r²SCAN run on SiC: 4H-SiC with 3 C, 1 P and 1 H added, and 1 Si removed, in charge state +1, structure 4901ad finished: energy relative to the starting structure = -0.22 eV
r²SCAN run on SiO2: α-quartz with 1 B added, and 1 O and 1 Si removed, in charge state −1, structure c30c66 finished: energy relative to the starting structure = -1.12 eV
PBEsol run on HfO2: monoclinic HfO2 with 1 Ti and 2 H added, and 1 Hf removed, structure 37051a finished: energy relative to the starting structure = -0.58 eV
PBEsol run on Si: silicon with 2 B added and 1 Si removed, structure 6dfed3 finished: energy relative to the starting structure = 0.29 eV
PBEsol run on WS2: monolayer WS2 with 1 O and 2 H added, and 2 W removed, structure 80d00f finished: energy relative to the starting structure = -1.68 eV
PBEsol run on MgO: MgO with 1 B and 1 N added, and 2 Mg and 1 O removed, in charge state −2, structure 0935db finished: energy relative to the starting structure = -0.91 eV
PBEsol run on InP: the InP(110) surface with 1 Cl, 1 S and 2 H added, structure 6c7964 finished: energy relative to the starting structure = -0.79 eV
r²SCAN run on Ge: germanium with 1 F and 1 Ge added, in charge state +1, structure 61c61d finished: energy relative to the starting structure = -0.47 eV